At the r2SCAN+rVV10 level, a C atom (bonded to 3 H and N; C-N 1.42 Å; one of 2 alike) of intact adsorbed HfCp(NMe2)3 on Ru(0001)-p(2×2)-O (θ = 1/4, hcp sites) (adsorbed at an areal density of 0.99/nm²) shows a shortest bond length C-H of 1.09 Å, a longest bond length C-H of 1.16 Å and a height above the adsorbate-free surface's top heavy atom of 1.6 Å.